Compound; Case; Method; Ge-O-Ge angle [deg]
Ge-I; substitutional oxygen dopant, at the measured lattice, charge 0, C2v symmetry, atom: the defect's O, with 2 Ge as neighbours; r2SCAN; 142